{"formula": "NbW", "sg": "Amm2", "xc": "r2SCAN+SOC", "remark": "doubtful", "electronic density of states near the Fermi level (within about 0.2 eV) [states/eV per atom]": 0.720}
{"formula": "ordered Mn2Ga0.5Al0.5", "case": "(100)-oriented film, thickness ≈ 8 Å, indexed as {110} in the underlying tetragonal cell", "xc": "r²SCAN", "electronic density of states near the Fermi level (within about 0.2 eV) [states/eV per atom]": 0.867, "spin polarisation near the Fermi level [%]": -16.07, "largest atomic spin magnetic moment [μB]": 2.993}
{"formula": "Nb2NiAs", "sg": "P21/m", "xc": "r²SCAN", "electronic density of states near the Fermi level (within about 0.2 eV) [states/eV per atom]": 0.583}
{"formula": "WSi2C3", "sg": "Imm2", "xc": "BLYP", "electronic density of states near the Fermi level (within about 0.2 eV) [states/eV per atom]": 0.415}
{"formula": "(001) Al2Mo surface", "sg": "Cmcm, #63", "case": "film thickness 11.0 Å", "xc": "SCAN+rVV10", "electronic density of states near the Fermi level (within about 0.2 eV) [states/eV per atom]": 0.566}
{"formula": "Pt8Pd", "sg": "I4/mmm", "case": "(110) surface, 17.6 Å film", "xc": "HSEsol", "electronic density of states near the Fermi level (within about 0.2 eV) [states/eV per atom]": 1.226}
{"formula": "Ti4C2PSe", "sg": "P-6m2", "case": "(11-20) surface, 4.8 Å film", "xc": "SOGGA", "electronic density of states near the Fermi level (within about 0.2 eV) [states/eV per atom]": 0.650}
{"formula": "Ni3InAl2", "sg": "P4/mmm", "xc": "GGA-PBEsol", "electronic density of states near the Fermi level (within about 0.2 eV) [states/eV per atom]": 0.370, "modulus of rigidity (Hill average) [GPa]": 69.04, "Hill-averaged Young's modulus [GPa]": 180.7, "elastic stiffness coefficient c11 [GPa]": 212.3, "elastic stiffness coefficient c12 [GPa]": 140.5, "elastic stiffness coefficient c13 [GPa]": 119.0}
{"formula": "(110) HfSc2Mg surface", "sg": "P4/mmm, #123", "case": "film thickness 11.3 Å", "xc": "MGGAC", "electronic density of states near the Fermi level (within about 0.2 eV) [states/eV per atom]": 1.060}
{"formula": "Sn2RhNiLa", "sg": "P4/nmm, #129", "xc": "GGA-PBEsol", "electronic density of states near the Fermi level (within about 0.2 eV) [states/eV per atom]": 0.533, "modulus of rigidity (Hill average) [GPa]": 46.46, "Hill-averaged Young's modulus [GPa]": 122.8, "elastic stiffness coefficient c11 [GPa]": 175.8, "elastic stiffness coefficient c12 [GPa]": 71.93, "elastic stiffness coefficient c13 [GPa]": 94.79}
{"formula": "Al3Pt2Rh", "case": "(110)-oriented film, ~8 Å thick, outermost Al replaced by Ti", "xc": "HSE", "electronic density of states near the Fermi level (within about 0.2 eV) [states/eV per atom]": 0.271}
{"formula": "Rh", "case": "(001)-oriented film, slab thickness of about 9 Å", "xc": "LDA", "electronic density of states near the Fermi level (within about 0.2 eV) [states/eV per atom]": 1.523}
{"formula": "(110) Sn2GaAu2 surface", "sg": "Cmc2_1, #36", "case": "film thickness 8.1 Å", "xc": "r2SCAN+rVV10", "electronic density of states near the Fermi level (within about 0.2 eV) [states/eV per atom]": 0.365}
{"formula": "(010) Ni3PtCo2 surface", "sg": "Amm2, #38", "case": "film thickness 6.4 Å", "xc": "GGA-PBEsol", "remark": "doubtful", "electronic density of states near the Fermi level (within about 0.2 eV) [states/eV per atom]": 1.296}
{"formula": "(100) Al2GaPAs2 surface", "sg": "Immm, #71", "case": "film thickness 5.4 Å", "xc": "r²SCAN", "electronic density of states near the Fermi level (within about 0.2 eV) [states/eV per atom]": 0.409}
{"formula": "Ti3Cu2Ga", "sg": "P4/mmm", "case": "(110) surface, 7.9 Å film", "xc": "GGA-PBEsol", "electronic density of states near the Fermi level (within about 0.2 eV) [states/eV per atom]": 1.288}